Computed values

## LiSnS2 (10-10) surface in R-3m, 4.3 Å film
r2SCAN results
remark: doubtful: a label or description may not fit the structure that was computed
electron affinity: 4.6 eV

## BaPdS2, (110)-oriented film, about 11 Å thick, with Ca for the outermost Ba
PBEsol results
electron affinity: 3.8 eV

## HfSi2C3 in Imm2, (100) surface, 6.4 Å film
HLE16 results
electron affinity: 4.0 eV

## AgH3NBr (0 1 0) surface in P2_1/m, 11.8 Å film
r2SCAN results
electron affinity: 2.6 eV

## Cd5HgTe6 (1 0 0) surface in C2, 6.9 Å film
HSE06 results
electron affinity: 3.5 eV

## BeZnS2 (11-20) surface in Cm, 3.6 Å film
HSE06 results
electron affinity: 2.4 eV

## Bi2Sb2Te3 (11-20) surface in R-3m, 8.7 Å film
rSCAN results
electron affinity: 4.2 eV

## Cs2TeCl4I2 (1 0 1) surface in I4/mmm, 12.5 Å film
optPBE-vdW results
electron affinity: 3.8 eV

## Cd5OS4 in I-4m2, (100) surface, 4.1 Å film
PBEsol results
remark: doubtful: the cells may differ in a second way, such as a distortion that only some of them made, so their differences needn't come from the stated change
electron affinity: 4.2 eV

## V2AuS4 (1 1 0) surface in Imm2, 12.3 Å film
HSE12s results
electron affinity: 4.8 eV

## Li2TlCl3 in Immm, (010) surface, 5.1 Å film
LDA results
electron affinity: 2.9 eV

## Ga6P5Sb (0 1 0) surface in Cm, 11.7 Å film
HSE06 results
electron affinity: 4.1 eV

## ScBi2SbSe6 in Cm, 2D form, 2 layers
rVV10 results
remark: doubtful
electron affinity: 5.5 eV

## RhSeI in P2_1/m, 2D form, 2 layers
r2SCAN+D3(BJ) results
electron affinity: 4.3 eV

## ScPo (11-20) surface in P6_3/mmc, 8.0 Å film
sX-LDA results
remark: doubtful: this k-mesh is coarse for a metal
electron affinity: 3.7 eV

## In2AsSb in Pmc21, (110) surface, 11.6 Å film
HSEsol results
electron affinity: 4.0 eV